Computed values

* TaW3SSe7 (space group P3m1), under uniaxial strain of -1% in the [11-20] direction: rev-vdW-DF2 density of states within about 0.4 eV of the Fermi level 0.226 states/eV per atom, energy relative to the unstrained cell 1.256 meV/atom, uniaxial stress, positive in tension -1.784 GPa
* IrBiSe (space group P213), +0.8% uniaxial strain along [111]: HSE06 volume 21.0 Å³ per atom
* NaBrF2 (space group R-3m): WC volume 18.8 Å³ per atom
* SrRh2SiGe (space group P4/nmm): vdW-DF-cx (remark: doubtful: it includes the strain energy of another functional's geometry) formation energy -0.78 eV per atom
* Pt8SeS7 (space group P1), under uniaxial strain of +1.6% in the [010] direction: GFN1-xTB (tight binding) energy relative to the unstrained cell 0.489 meV/atom, uniaxial stress, positive in tension 0.589 GPa
* CuAu-type InGaAs2: HSE03 theoretical band gap 0.49 eV; vs expt.: Ga0.5In0.5As (alloy, F-43m): band gap = 0.72 eV (polycrystal, 300 K, direct, n = 5e16 to 2.5e18 cm-3, photoconductivity)
* VPd4Au3 (space group Fmmm): r2SCAN volume 15.8 Å³ per atom
* InAl4AsSb4 (space group I-4), pressure: 1 GPa: PBEsol elastic Debye temperature 272.4 K
* D019 Co3Pt, spin-parallel state: PBEsol lattice constant a 5.137 Å, lattice constant c 4.081 Å, density 13.24 g/cm³, mean distance to the nearest neighbour 2.472 Å
* C4H6N6Se3 (space group C2/c): PBEsol+D3(BJ) (remark: doubtful: it includes the strain energy of another functional's geometry) formation energy -0.07 eV per atom
* Cr5Ir (space group P4/mmm), (100) plane strained biaxially by -1%: GAM (remark: doubtful: the run may have ended in a false, metastable or unconverged electronic or spin state) density of states within about 0.2 eV of the Fermi level 1.500 states/eV per atom, spin polarisation near the Fermi level 30.25 %, largest spin moment on one atom 1.994 μB
* CaMgCd2Al2 (space group P-3m1), in the CaMgZn2Al2 lattice: r2SCAN mean distance to the nearest neighbour 2.724 Å, mean distance from the Cd site to its 3 nearest neighbours 2.545 Å